Calculated properties

Compound  Space group  System  Method  Remark  Result
Ge–O bond cleavage in GeH(SiH3)2-OH (a cluster model of SiGe) by F⁻ in aqueous solution  -  with 3 extra explicit water molecules and 1 M etchant, via an associative route  PBE0-D3(BJ)/SMD//B3LYP-D4  this method missed its lab check; no saddle was found, so a constrained structure stands in for it  G_rel of the 1st TS (forming Ge–F bond, 25 °C, zero at separated reactants) 63.0 kJ mol⁻¹
β-Si3N4(0001) with 6.0 NH2 and 6.0 NH per nm²  -  band of the antisymmetric N-H stretch of hydrogen-bonded NH2 bonded to Ru and Si (one mode per cell) at the reacting site after the step Ru(chd)(CO)3 → Ru(chd)(CO)2* + CO (chd = 1,3-cyclohexadiene), 1.5 nm² cell  PBEsol  not checked against measurements; the product may have lower forms  IR intensity per cell with the field normal to the surface 0.0 km/mol
the first transition state in the aqueous cleavage of the Si-N bond of Si(OH)3-NHSiH3 (a cluster model of silicon nitride) by H3PO4  -  6 further explicit waters, etchant at 1 mol/L, associative path; at this point: Si-O forms  B3LYP-D4/C-PCM  -  Si-N bond distance (bond to the leaving group) 1.862 Å; imaginary frequency magnitude 138 cm⁻¹; forming Si–O bond distance 2.364 Å; entering group–reaction centre–leaving group angle 175 deg
V_O defect in amorphous In-Al oxide, In/Al = 2/1  -  site-averaged  DD-PBE0  a learned potential made the glass; leaves out levels buried in the valence band, so may be too shallow; some of its traps are shallow in r2SCAN, and may ionise in a larger cell  position of the filled Kohn-Sham defect state relative to the CBM, q = 0 -1.93 eV
Si dangling bond back-bonded to three C atoms near the interface of SiO2 on the polar faces of 4H-SiC (model 3)  -  0.6 Å into the 4H-SiC from interface 1, the Si face, (0001), of 4H-SiC against SiO2, total charge 0, reaction: Si• + NH3 → Si-NH2 + H  r2SCAN  one path at one site in one model; the bonds that change differ from those named; the released atom ends up bonded, not free; not checked against measurements  relative energy of the initial state (zero: separated neutral dangling bond and NH3 gas molecule) -1.00 eV; apparent activation energy relative to the separated neutral dangling bond and gas-phase NH3 -0.35 eV; E_FS − E(DB⁰) − E(NH3, gas) -2.04 eV
(101) face of α-cristobalite (SiO2) bearing 4.9 single silanols (≡Si–OH) per square nanometre  -  reaction Si-O-H* + Sn(NMe2)4 → Si-O-Sn(NMe2)3* + HNMe2 (next cycle's ligand exchange; following O-H* + SiCl4 → O-SiCl3* + HCl and then O-SiCl3* + H2O → O-SiCl2(OH)* + HCl and then O-SiCl2(OH)* + H2O → O-SiCl(OH)2* + HCl and then O-SiCl(OH)2* + H2O → O-Si(OH)3* + HCl; the grafted Si is bonded to one O of the surface), cell area 1.63 nm²  RPBE//r2SCAN+rVV10  r2SCAN+rVV10 missed its lab check on barriers  activation energy from the adsorbed state 0.62 eV; energy of the activated complex with the isolated reactants taken as zero 0.48 eV; reverse barrier from the adsorbed products 0.67 eV; overall barrier height including desorption, max(E_j − E_i) over all states i and later states j 0.62 eV
gas-phase dissociative ionization e⁻ + Bi(NMe2)3 → Bi(NMe2)2 + NMe2⁺ (rearranged) + 2 e⁻  -  -  ωB97M-V//ωB97X-D3(BJ)  not checked against measurements  thermodynamic threshold energy at 0 K 7.68 eV
monoclinic-phase HfO2(-111) without adsorbates  -  recoil ejection of Hf from the surface, kick 25° from the outward normal at a random open azimuth to the Hf atom, which has 6 Hf-O bonds to the surface and lies 0.91 Å below the highest atom, 1.31 nm² cell at 0 K, one trajectory after a recoil of 28.91 eV, the departing fragment being the kicked atoms with any ligands that hung on them, less any that have broken away  r2SCAN molecular dynamics  may be off, as the trajectory didn't conserve energy well  departing fragment's kinetic energy normal to the surface at 11.1 fs 21.85 eV; departing fragment's kinetic energy normal to the surface at 21.53 fs 18.99 eV; departing fragment's kinetic energy normal to the surface at 32.93 fs 15.98 eV; departing fragment's kinetic energy normal to the surface at 44.68 fs 13.60 eV; departing fragment's kinetic energy normal to the surface at 59.83 fs 11.38 eV; departing fragment's kinetic energy normal to the surface at 74.12 fs 7.31 eV
pristine Rh(111) slab  -  gain peak (mostly the C-O stretch of CO bonded to three Rh) in the infrared difference spectrum (after less before, reacting groups only, field normal to the surface, 20 cm-1 line width) of the step Ni(CO)4 → Ni(CO)3* + CO*, 1.0 nm² surface cell  r2SCAN+rVV10  such values missed their lab check in r2SCAN+rVV10; the product may have lower forms  harmonic normal-mode frequency 1766 cm⁻¹
OH-terminated m-ZrO2(-111) (4.5 bridging OH nm⁻²)  -  surface Zr atom (bonded to 6 O, and to N of the adsorbate; 1.4 Å below the adsorbate-free surface's top heavy atom) beside intact adsorbed Zr(NMe2)4, coverage = 0.75/nm2  PBEsol ΔSCF on r2SCAN+rVV10 geometries  its lab check passed, but had no case like this; a bond of the surface opens; less sure for a transition metal in a compound  Zr 3d5/2 chemical shift referenced to the substrate's own Zr 3d5/2 line -0.09 eV
clean Ge(001)-2×1  -  reaction Si2Cl6(g) → SiCl3* + SiCl3* (dissociative adsorption; the two halves go to opposite ends of two neighbouring dimers) at whichever two nearby dimer atoms give the lowest path (bare Ge and bare Ge), 2.56 nm² cell  r2SCAN+rVV10  -  product Si–Ge distance for the shorter of the two bonds formed in the reaction 2.36 Å; larger of the two new silicon–germanium bond lengths in the product structure 2.37 Å
Mo  Im-3m, no. 229  cleavage along a (100) plane doped with As at Mo sites, 2.52 As atoms/nm² (1 per 4 primitive surface cells), charge-neutral supercell, cleaved between atomic layers 1.58 Å apart  r2SCAN  this method missed its lab check; r2SCAN probably overstates the clean faces' magnetism  change in relaxed work of separation per As atom (bulk-to-surface segregation energy, negative if embrittling) -2.54 eV; relative change in relaxed W_sep vs. the pure crystal -15.1 %